An O atom (neighbours Ga at 1.88 Å (which has 4 O), Ga at 1.89 Å (4 O), Ga at 1.95 Å (5 O); 1.97 Å from the defect) at an O vacancy (charge +2; the missing O was bonded to 2 Ga; nearest metals Ga at 2.4 Å, Ga at 2.7 Å, Ga at 3.0 Å, Ga at 3.3 Å and Ga at 3.5 Å) in amorphous Ga2O3 was studied in r2SCAN with half a core hole (remark: such values missed their lab check; a learned potential made the glass), where its shift of the onset of the O K-edge absorption (relative to the same atom without the defect) equals -0.24 eV and its shift of the centroid of the O K-edge absorption (relative to the same atom without the defect) equals -0.43 eV.

the reaction Ti(N(CH3)2)* + H* → Ti* + HN(CH3)2* on Al-terminated Al3Ti(110) was studied in rev-vdW-DF2, where its Ti-N distance in the transition state (breaking bond) equals 2.33 Å, its N-H distance in the transition state (forming bond) equals 1.26 Å, its magnitude of the transition state's imaginary frequency (rigid slab) equals 1104 cm-1, its net Bader charge on the adsorbate in the transition state equals 0.10 e and its zero-point correction to the forward barrier equals -0.01 eV.

Within one-shot HSE06 on r2SCAN+rVV10 orbitals and geometries, a substrate-free ZrO2 film with a thickness of 6 cation layers, cut parallel to the (001) plane of the polar Pca21 crystal (polar axis c, 1×2 cell, with 1 × (O²⁻ added on the positive face and O²⁻ taken off on the negative face) per 53 Å² cell) (remark: not checked against measurements; rough, as the bare film leaves this phase) is found to have an energy change from the bare film (per pair of charges put on the faces, negative if favorable) of 1.949 eV.

Within PBE0-D3(BJ)//ωB97X-D3(BJ), dissociative electron attachment to gas-phase CrBr2 yielding Br⁻ and CrBr (remark: not checked against measurements) is found to have a thermochemical threshold energy at 0 K of -0.12 eV.